| Formula | Space group | Functional | Remark | Energy of mixing from Cs2SnBr4I2 and Cs2SnCl4I2 in the I4/mmm structure [meV/atom] |
|---|---|---|---|---|
| Cs2SnBrCl3I2 | Fmm2, no. 42 | HSE06 | doubtful: it includes the strain energy of another functional's geometry | 0.746 |